Cd2PbS2Se (P1) by DFT (PBEsol) → calculated band gap 0.60 eV